First-principles data

DFT-r2SCAN run on regular Si–Si linkage near the (001) Si/SiO2 interface (model #3), 1.6 Å into the Si from interface 1, total charge 0, reaction: Si-Si + HCl → Si-Cl + H-Si (remark: one path at one site in one model; more than one step, with one saddle converged; not checked against measurements) finished: forward energy barrier = 1.39 eV, energy of the transition state relative to the final state = 0.91 eV